Calculated properties

| Formula | System | Theory | Result |
|---|---|---|---|
| the transition state of the gas-phase protolysis B(CH3)3 + N2H4 → B(CH3)2(NHNH2) + CH4 | singlet path | ωB97X-D3(BJ) | B-C distance (breaking bond) 1.87 Å; B-C Mayer bond order (breaking bond) 0.68; H-N distance (breaking bond) 1.33 Å; H-N Mayer bond order (breaking bond) 0.36; B-N distance (forming bond) 1.60 Å; B-N Mayer bond order (forming bond) 0.85 |
| protonolysis reaction B(CH₃)(OCH₃)₂(g) + CH₃OH(g) → B(OCH₃)₃(g) + CH₄(g) | - | ωB97X-D3(BJ) | B-C distance (reacting bond in the first reactant) 1.58 Å; B-C Mayer bond order (reacting bond in the first reactant) 1.20; Hirshfeld charge on the B in the first reactant 0.26 e; H-O distance (reacting bond in the second reactant) 0.96 Å; H-O Mayer bond order (reacting bond in the second reactant) 0.98 |
| pre-reactive complex for gas-phase ligand exchange between AlH(C₂H₅)₂ and BH₃ to form AlH₂(C₂H₅) and BH₂CH₂CH₃ | singlet state | ωB97X-D3(BJ) | B-C distance (bond that the reaction forms) 3.51 Å; B-C Mayer bond order (bond that the reaction forms) 0.00 |